* SiH₃Cl* → SiH₃* + Cl* on Si-terminated C54-TiSi₂(111) with preadsorbed C₆H₆ at 1.7 nm⁻², surface cell area 1.82 nm²: optB88-vdW//rev-vdW-DF2 (remark: the same calculation in rev-vdW-DF2 missed its lab check on clean surfaces' barriers; only an estimate, as no saddle converged; the clean surface's value is doubtful; the clean surface's cell may differ in width) ΔE_TS relative to the clean surface (gas-phase reference for both) -0.33 eV
* the reaction Rh(acac)(cod)* → Rh(cod)* + acac* on Rh(211) precovered with 1.1 acac per nm², 1.78 nm² cell, acac: acetylacetonate, cod: 1,5-cyclooctadiene: RPBE//rev-vdW-DF2 (remark: the barrier may be far too high, as the path may not begin at the reactant's lowest pose; the clean surface was searched harder than the layer) ΔE_TS relative to the clean surface (gas-phase reference for both) 1.65 eV
* the reaction Ni(CH2CHCH2)(Cp)* → Ni(CH2CHCH)(Cp)* + H* on Ni/Si-terminated NiSi(111) precovered with 5.2 Cl per nm², 1.16 nm² cell: rev-vdW-DF2 (remark: this method missed its lab check on clean surfaces' barriers; the layer rearranges into a higher form than its reference, and a lower one may exist; the search may have missed a lower arrangement of the layer; the barrier may be too low, as DFT didn't follow the whole path; it binds differently on the clean surface) ΔE_TS relative to the clean surface (gas-phase reference for both) 0.67 eV
* reaction Ru(acac)2(CO)2* + H* → Ru(acac)(CO)2* + Hacac* on Ru(0001) precovered with 7.5 H per nm², 1.59 nm² cell, Hacac: acetylacetone (enol), acac: acetylacetonate: optB88-vdW//rev-vdW-DF2 (remark: the same calculation in rev-vdW-DF2 missed its lab check on clean surfaces' barriers; only an estimate, as no saddle converged; the clean surface's cell may differ in width; the clean surface's value is doubtful) ΔE_TS relative to the clean surface (gas-phase reference for both) 0.75 eV
* reaction Ni(CH2CHCH2)2* → Ni(CH2CHCH2)* + CH2CHCH2* on Ni-terminated δ-Ni2Si(100) (axes b < a < c) precovered with 13.4 Si per nm², surface cell area 1.05 nm²: optB88-vdW//rev-vdW-DF2 (remark: the same calculation in rev-vdW-DF2 missed its lab check on clean surfaces' barriers; the surface itself rearranges; the clean surface was searched harder than the layer; it binds differently on the clean surface) ΔE_TS relative to the clean surface (gas-phase reference for both) -0.13 eV
* surface step Ru(CO)₄(ads) → Ru(CO)₃(ads) + CO(ads) on RuSi(110) (CsCl type, Ru/Si termination) with 14.4 preadsorbed Si per nm², surface cell area 0.97 nm²: RPBE//rev-vdW-DF2 (remark: the clean surface's value is doubtful) ΔE_TS relative to the clean surface (gas-phase reference for both) 1.36 eV
* the reaction AlH3(N(CH3)3)* → AlH3* + N(CH3)3* on Al/Ni-terminated NiAl(110) precovered with 1.2 iPr-amd per nm², 1.64 nm² cell, iPr-amd: N,N'-diisopropylacetamidinate: rev-vdW-DF2 (remark: this method missed its lab check on clean surfaces' barriers; only an estimate, as no saddle converged; the clean surface's cell may differ in width; the clean surface's value is doubtful) ΔE_TS relative to the clean surface (gas-phase reference for both) 0.30 eV
* the reaction ScBr3* → ScBr2* + Br* on Al/Sc-terminated Al3Sc(111) precovered with 3.4 CH3CH(CH2)CH3 per nm², 1.16 nm² cell: r²SCAN+rVV10//rev-vdW-DF2 (remark: the same calculation in rev-vdW-DF2 missed its lab check on clean surfaces' barriers; the barrier may be too high, as the path starts above the reactants' lowest state; the saddle has no imaginary mode on a rigid slab; the layer rearranges into a higher form than its reference, and a lower one may exist) ΔE_TS relative to the clean surface (gas-phase reference for both) 1.44 eV
* N₂H₄* → 2 NH₂* on acac-precovered Ir(111) (3.1 acac/nm²), 1.61 nm² cell, acac: acetylacetonate: optB88-vdW//rev-vdW-DF2 (remark: the same calculation in rev-vdW-DF2 missed its lab check on clean surfaces' barriers; the layer has a lower arrangement that the search missed; the search may have missed a lower arrangement of the layer; the clean surface's cell may differ in width) ΔE_TS relative to the clean surface (gas-phase reference for both) 0.60 eV
* the reaction Ru(Me-amd)2(CO)2* → Ru(CH3NC(CH3)NCH2)(Me-amd)(CO)2* + H* on Al-terminated RuAl(100) precovered with 4.3 C2H5 per nm², 1.61 nm² cell, Me-amd: N,N'-dimethylacetamidinate: r²SCAN+rVV10//rev-vdW-DF2 (remark: the same calculation in rev-vdW-DF2 missed its lab check on clean surfaces' barriers; it binds differently on the clean surface) ΔE_TS relative to the clean surface (gas-phase reference for both) 0.92 eV
* reaction Al(CH3)2Cl* → Al(CH3)2* + Cl* on Al-terminated θ-CuAl2(001) precovered with 2.2 dmap per nm², 1.83 nm² cell, dmap: 1-dimethylamino-2-propoxide: RPBE//rev-vdW-DF2 (remark: the surface itself rearranges; getting through the layer probably has a higher barrier; it binds differently on the clean surface; the clean surface's cell may differ in width) ΔE_TS relative to the clean surface (gas-phase reference for both) 0.80 eV
* Mo(C₆H₆)(CO)₃* dissociation into Mo(C₆H₆)(CO)₂* and CO* on Mo(110) with 1.7 preadsorbed C₆H₆ per nm², surface cell area 1.75 nm²: r²SCAN+rVV10//rev-vdW-DF2 (remark: the same calculation in rev-vdW-DF2 missed its lab check on clean surfaces' barriers; the barrier may be too high, as the path starts above the reactants' lowest state; the clean surface's value is doubtful) ΔE_TS relative to the clean surface (gas-phase reference for both) 0.12 eV
* reaction TiF₄* + Al* -> TiF₃* + AlF* on aluminum-terminated Al₃Ti(110) precovered with 17.1 Al/nm², surface cell area 1.4 nm²: r²SCAN+rVV10//rev-vdW-DF2 (remark: the same calculation in rev-vdW-DF2 missed its lab check on clean surfaces' barriers; a structure isn't fully relaxed; the surface itself rearranges; the clean surface's value is doubtful; the barrier may be too low, as DFT didn't follow the whole path; DFT didn't follow the whole path; it binds differently on the clean surface) ΔE_TS relative to the clean surface (gas-phase reference for both) 1.59 eV
* the reaction MoO2* → MoO* + O* on Si-terminated tetragonal MoSi2(112) precovered with 16.9 Si per nm², 1.24 nm² cell: optB88-vdW//rev-vdW-DF2 (remark: the same calculation in rev-vdW-DF2 missed its lab check on clean surfaces' barriers; the layer has a lower arrangement that the search missed; the barrier may be far too high, as the path may not begin at the reactant's lowest pose; the saddle has no imaginary mode on a rigid slab; the surface itself rearranges; counts from the reactant's rearranged layer; the clean surface was searched harder than the layer) ΔE_TS relative to the clean surface (gas-phase reference for both) -1.05 eV
* reaction Ta(CH₃)₃Cl* → Ta(CH₃)₂Cl* + CH₃* on Al-terminated Al₃Ta(110) precovered with 2.9 C₂H₅ per nm², surface cell area 1.4 nm²: optB88-vdW//rev-vdW-DF2 (remark: the same calculation in rev-vdW-DF2 missed its lab check on clean surfaces' barriers; the saddle has no imaginary mode on a rigid slab; the clean surface was searched harder than the layer) ΔE_TS relative to the clean surface (gas-phase reference for both) 0.54 eV
* the reaction Ti(CH3)Cl3* + Al* → Ti(CH3)Cl2* + AlCl* on Al-terminated γ-TiAl(110) precovered with 17.5 Al per nm², 1.37 nm² cell: RPBE//rev-vdW-DF2 (remark: only an estimate, as no saddle converged; it binds differently on the clean surface; the top lies below the separated reactants or products) ΔE_TS relative to the clean surface (gas-phase reference for both) 0.88 eV
* SiH₂Cl₂(ads) → SiHCl₂(ads) + H(ads) on NiSi₂(111) (Si termination, Ni precoverage 15.6 nm⁻²), surface cell area 1.15 nm²: optB88-vdW//rev-vdW-DF2 (remark: the same calculation in rev-vdW-DF2 missed its lab check on clean surfaces' barriers; it binds differently on the clean surface; the top lies below the separated reactants or products) ΔE_TS relative to the clean surface (gas-phase reference for both) -1.68 eV
* the reaction Si2Cl6* → SiCl2SiCl3* + Cl* on Si-terminated NbSi2(10-12) precovered with 13.7 Si per nm², 1.53 nm² cell: optB88-vdW//rev-vdW-DF2 (remark: the same calculation in rev-vdW-DF2 missed its lab check on clean surfaces' barriers; the layer has a lower arrangement that the search missed; it binds differently on the clean surface) ΔE_TS relative to the clean surface (gas-phase reference for both) -0.22 eV
* MoF₆(ads) → MoF₅(ads) + F(ads) on Mo₃Si(110) (Si termination, H precoverage 14.8 nm⁻²), surface cell area 1.35 nm²: RPBE//rev-vdW-DF2 (remark: it binds differently on the clean surface) ΔE_TS relative to the clean surface (gas-phase reference for both) -0.49 eV
* TaF₅* scission to TaF₄* + F* on Si-terminated TaSi₂ (101̄2) precovered by 15.7 F nm⁻², surface cell area 1.53 nm²: RPBE//rev-vdW-DF2 (remark: the layer has a lower arrangement that the search missed; the surface itself rearranges; counts from the reactant's rearranged layer; the search may have missed a lower arrangement of the layer; may include a further rebuilding of the surface) ΔE_TS relative to the clean surface (gas-phase reference for both) 0.35 eV
* reaction Co(tmeda)Cl2* → Co(CH3N(CH2)CH2CH2N(CH3)CH3)Cl2* + H* on Co/Si-terminated CoSi(100) precovered with 2.6 N(CH3)2 per nm², 1.56 nm² cell, tmeda: tetramethylethylenediamine: r²SCAN+rVV10//rev-vdW-DF2 (remark: the same calculation in rev-vdW-DF2 missed its lab check on clean surfaces' barriers; the barrier may be far too high, as the path may not begin at the reactant's lowest pose; the clean surface was searched harder than the layer; the slab's lower magnetic state isn't used; it binds differently on the clean surface) ΔE_TS relative to the clean surface (gas-phase reference for both) 1.66 eV
* reaction Co(Me-amd)2* → Co(CH3NC(CH2)NCH3)(Me-amd)* + H* on Si-terminated CoSi2(111) precovered with 6.1 I per nm², 1.49 nm² cell, Me-amd: N,N'-dimethylacetamidinate: rev-vdW-DF2 (remark: this method missed its lab check on clean surfaces' barriers; the surface itself rearranges; the search may have missed a lower arrangement of the layer; it binds differently on the clean surface) ΔE_TS relative to the clean surface (gas-phase reference for both) 4.31 eV